DFT results

CdPb2Se3 (space group P-3m1), on the lattice of MgPb2Se3 by DFT (PBEsol) (remark: without LO-TO splitting) → highest phonon wavenumber at q = 0 (without LO–TO splitting) 158 cm^-1
PdAuZn (space group I4mm), +2.25% biaxial strain in the (001) plane by r2SCAN meta-GGA → relative change in the (001) interplanar spacing -4.130 %
monoclinic Ge3Se6Sn2 (space group C2) by GAM → volume per atom 31 A^3/atom
CdI2-type nickel dioxide by HSEsol → theoretical lowest direct band-gap energy E_dir 2.715 eV
monoclinic Ag2AuF6Ga (space group C2/m) by PET-MAD-S 1.6 (machine-learned potential) → bulk modulus B0 57 GPa
trigonal Ba3Bi2FeO9 (space group P-3m1), shear strain of +4.5% between the [11-20] and [1-100] directions by r2SCAN meta-GGA → lowest zone-centre optic mode frequency (negative when imaginary) 69.81 cm^-1
CsRbHCl (space group R3m), -0.8% biaxial strain in the (0001) plane by G0W0+BSE → exciton binding energy (lowest direct state) 1.228 eV, photon energy of the first optically allowed exciton resonance 4.536 eV, refractive index at 589 nm including excitonic effects 1.714
orthorhombic ordered W0.5Mo0.5Pt (space group Pmmm) by r2SCAN meta-GGA → electron-phonon coupling strength λ 0.651, electron mean free path (EMFP) at room temperature 4.442 nm